crystal  symmetry  case  method  remark  formation energy from the elements [eV atom⁻¹]
Cu6InSn  P-6m2  1/1 SL  PBEsol+D3  doubtful: it includes the strain energy of another functional's geometry  -0.03
MoWPt4Pd4  P2/m  1 + 1 superlattice  GAM  doubtful: it includes the strain energy of another functional's geometry  -0.08
CaYSe2  P4/mmm  -  rMS-RPBEl  doubtful: it includes the strain energy of another functional's geometry  -1.85
Zr3Ti3Sn2  P-6m2  1/1 SL  optB88-vdW  doubtful: it includes the strain energy of another functional's geometry  -0.25